Q: What does r²SCAN+rVV10 give for platinum ditelluride/bismuth oxybromide monolayer?
A: The energy per unit area to separate the interface into unrelaxed slabs is 0.220 J m⁻², the equilibrium interlayer distance d_eq is 3.52 Å, the contact work function is 4.39 eV and the vacuum level (VL) shift due to the added sheet is 0.205 eV.